First-principles data

| Compound | Space group | Case | Functional | Remark | ΔE_f [eV per atom] |
|---|---|---|---|---|---|
| CdPbP2 | P-4m2 | - | BLYP | - | 0.0 |
| CsRbOsO4 | C2 | - | TM | - | -1.3 |
| TiSn2Te6 | R-3 | R-3 order with 33% unlike pairs | r2SCAN+D3(BJ) | - | -0.3 |
| MgCd2SeTe2 | Immm | - | DFT (LDA) | doubtful: it includes the strain energy of another functional's geometry | -0.5 |
| W5Co2Ni5 | C2/m | - | PET-OMat-S (machine-learned potential) | - | 0.1 |
| SrCuTeO6 | P-31m | - | DFT (r2SCAN) | - | -1.2 |
| TiRuAl | Amm2 | - | PET-MAD-S 1.6 (machine-learned potential) | - | -0.5 |
| 3R-copper indium oxide | - | - | MACE-MPA-0 (machine-learned potential) | - | -1.3 |
| Mg2Cd2S3Se | C2 | - | hybrid DFT (HSE06) | - | -1.1 |
| LaRuPbSi | P21/m | - | vdW-DF3-opt1 | - | -0.7 |
| MgGe2O5 | P-1 | - | DFT (PBEsol) | - | -2.1 |
| Hf3AlN | Cmcm | - | hybrid DFT (HSE06) | - | -1.0 |